DFT results

At the DFT-HSE06 level, cubic Zn$_{4}$TeO$_{7}$ [#216] shows a calculated least direct gap of 1.56 eV and a calculated band gap with spin-orbit coupling of 1.52 eV. At the r2SCAN+rVV10 level, monoclinic Sc$_{2}$OSe$_{2}$ [#12] shows a calculated band gap of 0.77 eV. According to DFT-r2SCAN, monoclinic KHgAuSnTe$_{4}$ [#5] has an energy of formation of -0.44 eV/atom. According to r2SCAN+rVV10, orthorhombic Cd$_{4}$TeSe$_{3}$ [#25] has a lattice thermal conductivity in its best direction at 300 K by the Boltzmann equation in r2SCAN of 3.91 W/(m K).